DFT results

* Rb₂AgBiCl₆ (No. 87), (100) facet, 11.0 Å thick film: GGA-PBEsol calculated smallest direct gap 1.930 eV
* BaPtCu (No. 187), neutral Bᵢ defect, 24-site supercell: HSE06 hybrid DFT density of states within about 0.4 eV of the Fermi level 0.298 states/eV per atom